Simulation summary

| crystal | symmetry | case | functional | remark | result |
|---|---|---|---|---|---|
| CpH adsorbed on Ir(100) | - | - | detailed balance with unit sticking on r2SCAN+rVV10//rev-vdW-DF2 | the same calculation in rev-vdW-DF2 missed its lab check on binding energies | log10 k_des (s⁻¹) at 200 °C -17.5; log10 k_des (s⁻¹) at 300 °C -11.2; log10 k_des (s⁻¹) at 400 °C -6.8 |
| cubic Si (elemental silicon) | Fd-3m | Ga interstitial at the 90° Shockley partial dislocation, Burgers vector 1/6⟨112⟩, line along ⟨110⟩, glide plane (111), core structure: glide set, with the single-period reconstruction, one defect per 15.4 Å of line | HSE06 on r2SCAN geometries | the same calculation in r2SCAN missed its lab check; the clean core has a lower form, which was corrected for | E_b to the dislocation (E_b > 0 attractive), E_F − E_VBM = 0.1 eV 0.92 eV; E_b to the dislocation (E_b > 0 attractive), E_F − E_VBM = 0.98 eV 1.61 eV |
| Ni_i in amorphous SnO2 | - | charge state +3, E_F at midgap, averaged over the lowest-energy site of each cell | DD-PBE0 on r2SCAN geometries | not checked against measurements; a learned potential made the glass | solution energy relative to a free Ni atom -7.71 eV |
| O_i in a-In-Ga-Zn-O (In:Ga:Zn = 3:2:1) | - | site in which it sits as a peroxide ion with charge 0, the two O atoms having In neighbours at 2.28, 2.43, 2.49 Å and at 2.14, 2.20, 2.43 Å respectively | DFT (r2SCAN) | a learned potential made the glass; not checked against measurements, and a related check on crystals missed; a single hole may be bound too weakly; one site in one model; a lower form of another sort isn't counted; the holes would rather be in the valence band | effective correlation energy U -0.57 eV |
| amorphous multicomponent oxide with In, Ga and Zn cations in a mole ratio of 3:1:2 | - | Zn atom (bonded to 5 O and 1 H; to 6 O without the defect; 1.98 Å from the defect) at interstitial H (charge -1; as H on metal; nearest metals In at 1.8 Å, Zn at 2.0 Å, Ga at 2.7 Å, In at 2.8 Å and Zn at 2.9 Å) | DFT (r2SCAN) | such values missed their lab check; a learned potential made the glass; usually not the lowest form at this charge; includes a lasting rearrangement of the glass | ⁶⁷Zn C_Q 15.0 MHz; asymmetry parameter of the nuclear quadrupole interaction 0.25 |
| amorphous In-Ga-Zn oxide (In:Ga:Zn = 1:4:1) | - | Ga atom (bonded to 5 O; 3.48 Å from the defect) at interstitial H (charge +1; as a hydroxyl; nearest metals Ga at 2.3 Å, Ga at 2.4 Å, Ga at 2.7 Å, Ga at 3.0 Å and Ga at 3.0 Å) | DFT (r2SCAN) | not checked against measurements; a learned potential made the glass; without the cell's charged background, about 0.2 eV higher per unit of positive charge; with the core hole its sign may differ | Ga 1s binding energy shift in the initial-state approximation, relative to the Ga mean in the pristine film -0.45 eV; initial-state Ga 1s core-level binding energy shift relative to the same atom in the defect-free structure -0.01 eV |
| amorphous multicomponent oxide with In, Ga and Zn cations in a mole ratio of 4:1:1 | - | O atom (bonded to 3 In and 1 Ga; to 3 In without the defect; 3.62 Å from the defect) at interstitial H (charge +1; as a hydroxyl; nearest metals Ga at 2.3 Å, Ga at 2.6 Å, In at 2.7 Å, Zn at 3.2 Å and In at 3.2 Å) | LAK on r2SCAN geometries | such values missed their lab check; a learned potential made the glass | ¹⁷O QCC (C_Q) -1.30 MHz |
| cubic gallium(III) arsenide | - | complex of a substitutional B impurity at the Ga site and a Ga vacancy defect, charge -1, spin 1, about Cs symmetry, nucleus: As with 3 Ga at 2.44 to 2.46 Å, 3.78 Å from the atom with the most spin, mean of 2 alike | r2SCAN on HSE06 geometries | rough, as it's sensitive to the k-mesh | arsenic-75 quadrupolar coupling constant C_Q 39.4 MHz |